Compound & Symmetry & Method & Remark & Result \\
\hline
B2 YIn & Pm-3m & r2SCAN meta-GGA & - & electron–phonon coupling constant times mean square phonon energy 38.7 meV²; Allen-Dynes logarithmic average frequency ω$_{ln}$ (r2SCAN, any SOC correction included) 9.5 meV \\
In2TiO5 & Pnma & HSE06 hybrid DFT & without LO-TO splitting & highest optical phonon frequency at Γ 832 cm-1 \\
matlockite-type CaClF & - & r2SCAN meta-GGA & - & bulk modulus B 56 GPa \\
Cu5Ge & R32 & r2SCAN, for the best-conducting or the mean polarisation & - & lowest plasmon energy (best-conducting or mean polarization) 14.46 eV \\
ordered ZnSe$_{0.5}$S$_{0.5}$ & R3m & r2SCAN meta-GGA & - & volumetric mass density 4.75 g/cm3; decomposition energy ΔE$_d$ (compound minus competing phases) 13 meV/atom; E$_{coh}$ per atom 3.01 eV/atom \\
chalcopyrite CuAlTe$_2$ & - & HSEsol & - & static dielectric constant 9.3 \\
ZnIn5S8 & F-43m & phonons alone in r2SCAN, at 300 K & - & electron mean free path λ at 300 K (r2SCAN, with any SOC correction) 5.2 nm; r2SCAN electron-phonon resistivity at 300 K, SOC-corrected where applicable 72.28 micro-ohm cm \\
Ti$_4$Zn$_2$O & Fd$\bar{3}$m & r2SCAN meta-GGA & - & average interband ε$_2$ from 800 to 2500 nm 35.0; spectrally averaged (700–1350 nm) volume-normalised absorption of a small nanosphere in water 4.7 μm² per μm³; spectrally averaged (400–700 nm) volume-normalised absorption of a small nanosphere in water 13.2 μm² per μm³ \\
simmonsite Na$_2$LiAlF$_6$ & - & r2SCAN+rVV10 & - & G-modulus 39 GPa; modulus of elasticity in tension 98 GPa \\
Ga$_{11}$Se$_{16}$ & P$\bar{4}$m2 & r2SCAN, for the best-conducting or the mean polarisation & - & lowest plasmon energy (best-conducting or mean polarization) 0.80 eV \\
Ca$_5$Au$_2$N$_4$(100) & P4/ncc & r2SCAN meta-GGA & - & γ$_{surf}$ 0.83 J/m^2 \\
VOs(211) & Pm$\bar{3}$m & r2SCAN meta-GGA & - & WF 4.15 eV \\